{"compound": "Ba4GeP", "space_group": "P4/mmm", "system": "neutral P vacancy defect, 24-atom simulation cell", "method": "r2SCAN meta-GGA", "remark": "doubtful: the average over energy may be far from the value at the Fermi level itself, and can even change the other way", "N(E) within ~0.4 eV of E_F [states/eV per atom]": 0.635}
{"compound": "D03 Fe3Si", "system": "Bi substituting for Fe (next to 8 Fe), 1/24 substitution", "method": "r2SCAN+rVV10", "N(E) within ~0.4 eV of E_F [states/eV per atom]": 0.757, "spin polarization around the Fermi energy [%]": -45.45, "total spin moment per cell [μB]": 50.54, "maximum local spin moment [μB]": 2.754}
{"compound": "Zn2SbNi3O8", "space_group": "R-3m", "system": "Ga substituting for Zn, 1/4 substitution", "method": "DFT (PBEsol)", "remark": "not the ground state", "N(E) within ~0.4 eV of E_F [states/eV per atom]": 0.262, "spin polarization around the Fermi energy [%]": 46.70, "total spin moment per cell [μB]": 11, "maximum local spin moment [μB]": 1.438}
{"compound": "Nb2Pd", "space_group": "P4/nmm", "system": "Hf substituting for Nb (next to 13 Nb and 1 Pd), 1 in 16", "method": "r2SCAN meta-GGA", "N(E) within ~0.4 eV of E_F [states/eV per atom]": 0.832}
{"compound": "NaCl-type GaTe", "system": "Pt substituting for Ga, 1/27 substitution", "method": "DFT-LDA", "remark": "doubtful", "N(E) within ~0.4 eV of E_F [states/eV per atom]": 0.395}
{"compound": "Y5AgCu2", "space_group": "I4/mcm", "method": "TM", "N(E) within ~0.4 eV of E_F [states/eV per atom]": 1.226}
{"compound": "Sc4AsSbBi2", "space_group": "P2/m", "system": "P substituting for Bi (site 1 of 2), 1/8 substitution", "method": "HSE06 hybrid DFT", "N(E) within ~0.4 eV of E_F [states/eV per atom]": 0.137}
{"compound": "Ti10CuSb5", "space_group": "C2", "system": "neutral interstitial O, 32-atom simulation cell", "method": "optPBE-vdW", "N(E) within ~0.4 eV of E_F [states/eV per atom]": 0.899}
{"compound": "Cu2VSe3S", "space_group": "Cm", "method": "vdW-DF", "N(E) within ~0.4 eV of E_F [states/eV per atom]": 0.585}
{"compound": "SrMg6Ge2", "space_group": "P4/mmm", "system": "Zn substituting for Ge, 1 in 8", "method": "HSE03", "N(E) within ~0.4 eV of E_F [states/eV per atom]": 0.300}
{"compound": "Ta4Al2CN", "space_group": "P-3m1", "system": "neutral N self-interstitial, 32-atom simulation cell", "method": "DFT (PBEsol)", "N(E) within ~0.4 eV of E_F [states/eV per atom]": 0.308}
{"compound": "Ta3Nb2Se4", "space_group": "Cm", "method": "DFT-LDA", "N(E) within ~0.4 eV of E_F [states/eV per atom]": 0.544}
{"compound": "YSi3", "space_group": "I4/mmm", "system": "Ti substituting for Y (17-fold site), 1/8 substitution", "method": "SOGGA", "N(E) within ~0.4 eV of E_F [states/eV per atom]": 0.407}
{"compound": "Ca2Ag2Al3", "space_group": "C2/m", "system": "Pd substituting for Ag, 1/12 substitution", "method": "r2SCAN+SOC", "N(E) within ~0.4 eV of E_F [states/eV per atom]": 0.448}
{"compound": "Co2Pt3Ni4", "space_group": "C2/m", "method": "r2SCAN+rVV10", "N(E) within ~0.4 eV of E_F [states/eV per atom]": 0.876, "spin polarization around the Fermi energy [%]": -67.79, "maximum local spin moment [μB]": 2.123}
{"compound": "Pd2Ge", "space_group": "I4/mmm", "method": "HSE06 hybrid DFT", "N(E) within ~0.4 eV of E_F [states/eV per atom]": 0.260}